r²SCAN+rVV10 with HSE06 band edges run on TiW(110) [Fd-3m] [bcc (110)]/BP(110) [F-43m] interface (remark: this method failed a lab check: a barrier's change between two metals on one substrate) finished: electron barrier = 0.96 eV, hole barrier = 0.99 eV
r²SCAN with HSE06 band edges run on Ho deposited on GaSb(110) (remark: this method failed a lab check: a barrier's change between two contacts on one III–V crystal; this method failed a lab check: a barrier's change between two nitrides or other such compounds on Si or Ge; 4f levels left out) finished: electron barrier = 0.27 eV, hole barrier = 0.27 eV
r²SCAN+rVV10 run on K(110)/fluorite-type ThO2(111) (remark: this method failed a lab check: a work of adhesion's change between two substrates) finished: work of separation = 0.24 J/m², work of adhesion (at most twice the metal's surface energy) = 0.24 J/m², contact angle = 34 degrees
HSE06 with spin–orbit coupling run on Zn0.3125Mg0.6875S/Ge on GaAs(110) finished: hole barrier from the first layer into the second = -2.817 eV, calculated first layer's gap = 3.848 eV, calculated second layer's gap = 0.711 eV
r²SCAN+rVV10 run on P63/mcm Ti5Si3(10-10) on F-43m ScNiSb(110) finished: shortest distance across = 2.48 Å, interface dipole = -0.27 eV
r²SCAN with HSE06 band edges run on Ru2Si deposited on Si(111), with Cl segregation (remark: this method failed its lab check) finished: electron barrier = 0.51 eV, hole barrier = 0.61 eV
r²SCAN+rVV10 with HSE06 band edges run on CaI2(0001) [P-3m1] deposited on LaNbO4(010) [C2/c] finished: valence offset (film less substrate) = 0.83 eV, conduction offset (film less substrate) = -0.15 eV
HSE run on Si→Te substitution at the PtSi(110)/Si(111) junction interface, 1.3×10¹⁴ per cm² (remark: an idealized interface; the same calculation in r2SCAN failed its lab check) finished: energy relative to the main interface site (in place of Si, in the interior of Si) = 2.18 eV, energy relative to the main interface site (in place of Si, in the third atomic layer of Si) = 1.76 eV, energy relative to the main interface site (in place of Si, in the first atomic layer of PtSi) = 0.00 eV, energy relative to the main interface site (in place of Si, in the interior of PtSi) = 2.40 eV
dielectric-dependent PBE0 run on a-Ti0.8Y0.2O1.63N0.18 on 4H-SiC (remark: a learned potential made the glass) finished: calculated insulator gap = 3.944 eV
r²SCAN+rVV10 run on RuAl(110)/SiC(11−20) (4H type) (remark: this method failed its lab check) finished: work of separation = 3.60 J/m², work of adhesion (at most twice the metal's surface energy) = 3.60 J/m², contact angle = 71 degrees
r²SCAN+rVV10 run on I41/amd BaCu2O2(100) on Fm-3m Li2O(111) finished: work of separation = 0.78 J/m², shortest distance across = 1.91 Å, interface dipole = 0.18 eV
r²SCAN run on crystalline TaWN2/a-HfO2, interfacial oxygen 7 nm⁻² (remark: a learned potential made the glass; this method failed its lab check) finished: effective work function = 4.720 eV
r²SCAN with HSE06 band edges run on PtCoO2 deposited on 4H-SiC(0001) (remark: this method failed its lab check) finished: electron barrier = 2.22 eV, hole barrier = 0.92 eV
a dielectric-dependent hybrid with spin–orbit coupling run on AgTa0.75Sb0.25O3/KNb0.25Sb0.75O3 heterojunction, (001) orientation, at the in-plane lattice constant of KNb0.25Sb0.75O3 (remark: this method failed a lab check: barrier for electrons) finished: electron barrier from the first layer into the second = -0.945 eV
r²SCAN+rVV10 run on Ti3B4(001) [Immm] grown on CrSi2(10-10) [P6222] finished: shortest distance across = 2.28 Å
r²SCAN+rVV10 run on TaN(10-11) [P-6m2] grown on Y2S3(10-1) [P21/m] finished: shortest distance across = 2.37 Å, interface dipole = 1.19 eV
r²SCAN+rVV10 run on Bi4Se3(0001) [R-3m] grown on HfO2(100) [Pca21] finished: shortest distance across = 3.09 Å, interface dipole = -0.57 eV
r²SCAN+rVV10 with HSE06 band edges run on Fm-3m Ar(111) on R-3c AlF3(0001) finished: valence offset (film less substrate) = 2.45 eV, conduction offset (film less substrate) = 2.12 eV
r²SCAN+rVV10 run on F-43m AlAs(110) on Fd-3m ZnGa2O4(110) finished: work of separation = 1.59 J/m², shortest distance across = 1.80 Å, interface dipole = 0.08 eV
r²SCAN+rVV10 run on Cmc21 Rb2Se3(010) on F-43m AlAs(100) finished: work of separation = 0.80 J/m², shortest distance across = 2.48 Å, interface dipole = -2.19 eV
r²SCAN with HSE06 band edges run on TiSi2 deposited on AlGaN2(0001) (remark: this method failed its lab check) finished: electron barrier = 1.54 eV, hole barrier = 2.65 eV
a dielectric-dependent hybrid with spin–orbit coupling run on β-Al0.25In0.25Ga1.5O3/β-AlGaO3 heterojunction, (001) orientation, at the in-plane lattice constant of β-Ga2O3 finished: electron barrier from the first layer into the second = 0.866 eV, calculated first layer's gap = 5.036 eV, calculated second layer's gap = 6.044 eV
r²SCAN+rVV10 run on Co2MnGe(110) [Fm-3m] grown on CdS(110) [F-43m] finished: shortest distance across = 2.21 Å, interface dipole = 0.27 eV
a dielectric-dependent hybrid with spin–orbit coupling run on Sr0.5Pb0.5Zr0.75Hf0.25O3/LaScO3 on LaScO3(001) (remark: this method failed a lab check: barrier for electrons) finished: electron barrier from the first layer into the second = 1.141 eV
r²SCAN+rVV10 with HSE06 band edges run on monolayer PdSe2 on Ag(100) (remark: this method failed a lab check: a barrier's change between two contacts, against spectra) finished: electron barrier = 0.647 eV, hole barrier = 1.598 eV
r²SCAN+rVV10 run on Co(111) [Fm-3m] grown on Mg4Nb2O9(0001) [P-3c1] (remark: this method failed a lab check: work of separation) finished: work of separation = 0.80 J/m²
r²SCAN+rVV10 run on Sn(100) [I41/amd] grown on CdS(11-20) [P63mc] (remark: this method failed a lab check: work of separation) finished: work of separation = 0.47 J/m²
r²SCAN with hybrid band edges run on a-Si0.9B0.1O1.95 on SiGe (remark: a learned potential made the glass; this method failed its lab check) finished: electron barrier = 3.906 eV, hole barrier = 5.233 eV
r²SCAN+rVV10 run on Pm-3m SmRh(100) on Fm-3m NaCl(100) (remark: this method failed a lab check: work of separation) finished: work of separation = 0.72 J/m²
r²SCAN+rVV10 run on RuO2(101) [P42/mnm] grown on CuBS2(110) [I-42d] (remark: this method failed a lab check: work of separation) finished: work of separation = 1.56 J/m²
r²SCAN+rVV10 with HSE06 band edges run on YCuS2(100) [Pnma] deposited on CuPN2(110) [I-42d] finished: valence offset (film less substrate) = 0.53 eV, conduction offset (film less substrate) = -0.11 eV
r²SCAN with HSE06 band edges run on crystalline Mo3Nb on amorphous ZrO2 with 2 O/nm² between them (remark: a learned potential made the glass; doubtful) finished: hole barrier = 3.939 eV